DFT results

At the LAK on r2SCAN geometries level, a Ga atom (neighbours O at 1.81, 1.84, 1.89 and 1.91 Å; nearest metal Ga at 3.01 Å; 6.8 Å from the defect) at an O vacancy holding one H (charge 0; as H on metal; the missing O was bonded to 1 In and 2 Ga; nearest metals Ga at 1.6 Å, In at 2.1 Å, Ga at 2.4 Å, In at 3.5 Å and Zn at 3.5 Å) in low-density a-InGaZnO4 (ρ = 5.53 g/cm³) (remark: a learned potential made the glass; this form is never the stable one in HSE06) shows a net s spin on the atom (in its PAW sphere) of 0.002 electrons, a net p spin on the atom (in its PAW sphere) of 0.003 electrons and a net d spin on the atom (in its PAW sphere) of 0.002 electrons.